With r²SCAN+U, we obtain for Mn1 Mo1 O6 Tl1 (space group P312) a site-resolved magnetic moment (Tl) of 0.03 μB, a site-resolved magnetic moment (Mn) of 2.70 μB and a site-resolved magnetic moment (Mo) of 0.12 μB.